Simulation summary

amorphous SiO2 with 1.4 free OH per nm², etch step (*O)3SiF + HF(g) + H2O(g) → (*O)2SiF2 + *OH + H2O(g) (HF breaking the Si-O back bond, with H2O as the proton's relay), at the Si that starts bonded to F at 1.58, O at 1.62, O at 1.64 and O at 1.66 Å, whose 1.66 Å bond breaks, 1.45 nm² cell | rev-vdW-DF2//r2SCAN+rVV10 (remark: not checked against measurements; one patch of a glass that a learned potential made; one site of one small amorphous model; other bonds change too; the surface is metastable, as it has a lower form) | reaction energy ΔE_r (free reactants → free products): -1.63 eV | desorption energy E_des of the volatile product: 0.49 eV
Al(N(CH3)2)3Cl* → Al(N(CH3)2)2Cl* + N(CH3)2* on the Al-terminated Al3Ta(110) surface | RPBE//rev-vdW-DF2 (remark: this method puts whole depositions too far uphill) | ΔE_r (each adsorbed species calculated separately): -1.22 eV
reaction O2* → 2 O* on Si-terminated MnP-type RhSi(011) (axes b < a < c) | optB88-vdW//rev-vdW-DF2 (remark: not checked against measurements) | ΔE_r (each adsorbed species calculated separately): -2.36 eV
TiBr4* → TiBr3* + Br* on C49 TiSi2(021) (Si-terminated, a < c < b setting) | rev-vdW-DF2 (remark: this method puts whole depositions too far uphill; the surface itself rearranges) | ΔE_r (each adsorbed species calculated separately): -1.57 eV
hydroxylated (-111) surface of monoclinic ZrO2, with 4.5 bridging OH groups per nm², reaction O-H* + RuCpEt(CO)2 → O-RuEt(CO)2* + CpH (RuCpEt(CO)2 = dicarbonyl(cyclopentadienyl)(ethyl)ruthenium), 1.33 nm² supercell | optB88-vdW//r2SCAN+rVV10 (remark: not checked against measurements) | ΔE_r for forming the adsorbed products from the non-interacting reactants: 0.04 eV | net reaction energy with reactants and products at infinite separation: 0.96 eV | reaction energy between isolated reactants and isolated products, surface annealed: 0.41 eV | energy required to desorb the gaseous product: 0.92 eV
scission of SiF4* into SiF3* and F* on the (011) face of PtSi terminated by Si (axes b < a < c) | RPBE//rev-vdW-DF2 (remark: not checked against measurements) | ΔE_r (each adsorbed species calculated separately): -1.05 eV
reaction Ir(hfac)(CO)2* + O* → Ir(hfac)(CO)* + CO2* on Ir(111), hfac: hexafluoroacetylacetonate | RPBE//rev-vdW-DF2 (remark: this method puts whole depositions too far uphill) | ΔE_r (each adsorbed species calculated separately): -0.03 eV
the reaction HCl* → Cl* + H* on Al/Ni-terminated NiAl(110) precovered with 8.5 Cl per nm², 0.94 nm² cell | r2SCAN+rVV10//rev-vdW-DF2 (remark: not checked against measurements) | ΔE_r (each adsorbed species calculated separately): 0.15 eV
the reaction OH* → H* + O* on Cu(111) | RPBE//rev-vdW-DF2 (remark: not checked against measurements) | ΔE_r (each adsorbed species calculated separately): 0.58 eV
reaction Co(tmeda)* → Co* + tmeda* on Co/Si-terminated CoSi(100), tmeda: tetramethylethylenediamine | rev-vdW-DF2 (remark: this method puts whole depositions too far uphill) | ΔE_r (each adsorbed species calculated separately): 0.33 eV
silicon-rich a-SiN:H ([H] = 13 at.%, cell composition Si52N56H16), reaction Si-N + NH3 → Si-NH2 + H-N of one molecule with one Si-N bond, at one 1.75 Å bond picked for a low transition state, with the attacked Si bonded to 3 N and 1 Si, and the leaving N to 1 H and 2 Si at angles of 109° and 123° to the bond | r2SCAN+rVV10 (remark: this method missed its lab check on reaction energies; the glass is a bond-switching model; the attacked bond doesn't fully break) | energy of reaction from the separated gas molecule and glass, negative when energetically favored: -0.45 eV
the reaction CCHCHCHC* → CCHCHCC* + H* on Al/Ir-terminated IrAl(110) | RPBE//rev-vdW-DF2 (remark: not checked against measurements) | ΔE_r (each adsorbed species calculated separately): 0.85 eV
the reaction SiI2N(C(CH3)(NCH(CH3)2))(CH(CH3)2)* → iPr-amd* + SiI2* on Ni/Si-terminated NiSi(111), iPr-amd: N,N'-diisopropylacetamidinate | optB88-vdW//rev-vdW-DF2 (remark: not checked against measurements; the surface itself rearranges; a bond is so stretched that an adsorbate may be little more than its pieces) | ΔE_r (each adsorbed species calculated separately): -0.59 eV
the reaction AlI3* → AlI2* + I* on Mo(111) | r2SCAN+rVV10//rev-vdW-DF2 (remark: this method puts whole depositions too far uphill) | ΔE_r (each adsorbed species calculated separately): -0.71 eV
the reaction CH3N* → CH3* + N* on Si-terminated TaSi2(10-12) | r2SCAN+rVV10//rev-vdW-DF2 (remark: not checked against measurements; the surface itself rearranges) | ΔE_r (each adsorbed species calculated separately): -0.41 eV
AlN(0001) surface terminated by NH2 on three quarters of the top Al and by NH3 on the remaining quarter, reaction N-H* + Hf(MeCp)2Me2 → N-Hf(MeCp)2Me* + CH4 (with that N pulled off the surface in the product's settled form, so that the unit has no bond to the surface; Hf(MeCp)2Me2 = dimethylbis(methylcyclopentadienyl)hafnium), 1.00 nm² supercell | rev-vdW-DF2//r2SCAN+rVV10 (remark: not checked against measurements; a product has no bond to the surface, and might desorb; the polar slab has an unscreened field) | ΔE_r for forming the adsorbed products from the non-interacting reactants: -0.06 eV | net reaction energy with reactants and products at infinite separation: 0.17 eV | reaction energy between isolated reactants and isolated products, surface annealed: -0.09 eV | energy required to desorb the gaseous product: 0.23 eV
clean, fully strained Si0.75Ge0.25(001)-2×1, lattice-matched in plane to Si (strain −1.0%), reaction C (adatom) + Si (top layer) → C (top layer) + Si (adatom) (an adatom's exchange into the top layer), 2.36 nm² surface cell | HSE06-D3(BJ)//r2SCAN+rVV10 (remark: not checked against measurements; one random arrangement of the alloy) | energy change of the reaction: -0.29 eV
dissociation of adsorbed Ta(NH3)Br2 to adsorbed TaBr2 and NH3 on N-terminated ε-TaN(10-11) | optB88-vdW//rev-vdW-DF2 (remark: this method puts whole depositions too far uphill) | ΔE_r (each adsorbed species calculated separately): -0.36 eV
the reaction MoI* → Mo* + I* on Si-terminated hexagonal MoSi2(10-11) | RPBE//rev-vdW-DF2 (remark: this method puts whole depositions too far uphill; the surface itself rearranges) | ΔE_r (each adsorbed species calculated separately): 0.91 eV
the reaction MoO(NH2)* → Mo(NH2)* + O* on Mo/N-terminated β-Mo2N(001) | rev-vdW-DF2 (remark: this method puts whole depositions too far uphill) | ΔE_r (each adsorbed species calculated separately): 1.51 eV
W(110) (clean surface), reaction Mo(CO)6 → Mo(CO)5* + CO* at a full inhibitor layer of benzenethiol (bound by PhSH → C6H5* + S* + ½ H2; 2.0 per nm²), less one molecule per cell,, 1.48 nm² supercell | optB88-vdW//r2SCAN+rVV10 (remark: not checked against measurements; other bonds change too) | ΔE_r for forming the adsorbed products from the non-interacting reactants: -3.98 eV
the reaction SiH2CH3* → CH3* + SiH2* on Si-terminated HfSi(210) (axes b < c < a) | RPBE//rev-vdW-DF2 (remark: not checked against measurements) | ΔE_r (each adsorbed species calculated separately): 0.91 eV
amorphous Al2O3 surface with an OH density of 7.2 nm⁻², reaction O-H* + Mo(cht)(CO)3 → O-Mo(CO)3(cht·H)* (Mo(cht)(CO)3 = tricarbonyl(cycloheptatriene)molybdenum), 1.11 nm² supercell | ωB97M-V//r2SCAN+rVV10 (remark: not checked against measurements; includes a surface proton's move; one patch of a glass that a learned potential made; the slab has a lower form) | ΔE_r for forming the adsorbed products from the non-interacting reactants, with the surface annealed: -0.37 eV
otherwise H-saturated Si(001)(2×1), reaction H* + Cl* → HCl(g) (recombinative desorption) at the two atoms of one dimer (Si-H and Ge-Cl), 2.36 nm² surface cell | RPBE//r2SCAN+rVV10 (remark: not checked against measurements) | reaction energy to the separated products: 1.91 eV | reaction energy, final state = products on the surface before desorption: 1.94 eV | energy of desorption of the gaseous product: -0.03 eV
Si(111) covered by 1 ML H (one per top Si atom), etch step (*Si)2Si(OH)2 + H2O(g) + H2O(g) → (*Si)Si(OH)3 + *SiH + H2O(g) (H2O breaking the Si-Si back bond, with a second H2O as the proton's relay; once the site has reacted with 1 H2O), 1.15 nm² surface cell | HSE06-D3(BJ)//r2SCAN+rVV10 with a ωB97M-V cluster correction (remark: not checked against measurements; other bonds change too) | reaction energy ΔE = E(separated products) − E(separated reactants): -0.82 eV | ΔE_rxn (separated reactants → adsorbed products, before desorption): -1.12 eV | ΔE_des of the gaseous product: 0.30 eV
surface reaction CoHCl* + H* ⟶ CoCl* + H2* on the Co(0001) slab | optB88-vdW//rev-vdW-DF2 (remark: this method puts whole depositions too far uphill) | ΔE_r (each adsorbed species calculated separately): 0.74 eV
CH2NH2(a) → CH2(a) + NH2(a) at the Al-terminated RuAl(100) surface | rev-vdW-DF2 (remark: not checked against measurements) | ΔE_r (each adsorbed species calculated separately): -0.17 eV
loss of one H atom from adsorbed SiH4 to the Rh(111) surface, leaving SiH3* and H*, at a chlorine precoverage of 7.0 atoms per nm², surface cell area 1.01 nm² | optB88-vdW//rev-vdW-DF2 (remark: not checked against measurements; an adsorbed state may be short-lived; it may split as it lands) | ΔE_r (each adsorbed species calculated separately): -0.06 eV
loss of one H atom from adsorbed AlH3Cl to the Al/Co-terminated CoAl(110) surface, leaving AlH2Cl* and H* | optB88-vdW//rev-vdW-DF2 (remark: this method puts whole depositions too far uphill) | ΔE_r (each adsorbed species calculated separately): -0.73 eV
C2H5* → CH3CH* + H* on the Sc/Si-terminated ScSi(010) surface (lattice constants c < a < b) | rev-vdW-DF2 (remark: not checked against measurements) | ΔE_r (each adsorbed species calculated separately): 0.90 eV
the reaction CCC* → C2* + C* on Al/Sc-terminated Al3Sc(111) | rev-vdW-DF2 (remark: not checked against measurements; an adsorbed atom has sunk below the surface; the surface itself rearranges) | ΔE_r (each adsorbed species calculated separately): -0.49 eV
(111)-oriented TiN terminated by a full monolayer of NH instead of the next plane of nitrogen, reaction N-H* + RuO4 → N* and (RuO4·H)*, 0.93 nm² supercell | rev-vdW-DF2//r2SCAN+rVV10 (remark: not checked against measurements) | ΔE_r for forming the adsorbed products from the non-interacting reactants: -2.04 eV